Computed values

Task: estimate the PBEsol ΔSCF on r2SCAN+rVV10 geometries result for a surface O atom (bonded to Si, and to Si of the adsorbate; 0.1 Å above the adsorbate-free surface's top heavy atom) beside the adsorbed product of the step O-SiMe2(NMe2)* + H2O → O-SiMe(NMe2)(OH)* + CH4 (earlier: SiMe2(NMe2)2 binds at O-H and loses NMe2 as HNMe2) on low-cristobalite SiO2 (101) facet terminated by single silanols at 4.9/nm² (coverage 0.61 per nm²) (remark: its lab check passed, but had no case like this; the product may have lower forms).
Answer: O 1s BE (vs. E_vac of the adsorbate-free surface, one-point calibration to experiment) 537.79 eV and O 1s chemical shift referenced to the substrate's own O 1s line -0.15 eV

Q: What does r2SCAN ΔSCF on r2SCAN+rVV10 geometries give for an O atom (bonded to H and C; donating an H bond to F) of intact adsorbed HCOOH on monoclinic HfO2(-111) fluorinated to 18.3 F atoms/nm² (coverage 0.76 per nm²) (remark: its lab check passed, but had no case like this; the surface is metastable, as it has a lower form; a bond of the surface opens)?
A: The O 1s BE (vs. E_vac of the adsorbate-free surface, one-point calibration to experiment) is 540.98 eV, the O 1s chemical shift referenced to the substrate's own O 1s line is 3.14 eV, the O 1s core-level shift excluding final-state screening, relative to the same line of the substrate is 1.34 eV and the core-hole screening contribution to the O 1s BE shift relative to the substrate signal is 1.80 eV.

Task: estimate the PBEsol ΔSCF on r2SCAN+rVV10 geometries result for a surface O atom (bonded to 2 Al, and to Mo of the adsorbate; accepting an H bond from O; 0.1 Å above the adsorbate-free surface's top heavy atom) beside the adsorbed product of the step O-H* + Mo(NtBu)2(NMe2)2 → O-Mo(NtBu)2(NMe2)* + HNMe2 on hydroxyl-terminated α-Al2O3(0001) at a bridging OH coverage of 15.3 nm⁻² (coverage 0.73 per nm²) (remark: its lab check passed, but had no case like this; the product may have lower forms).
Answer: O 1s BE (vs. E_vac of the adsorbate-free surface, one-point calibration to experiment) 534.42 eV and O 1s chemical shift referenced to the substrate's own O 1s line 0.08 eV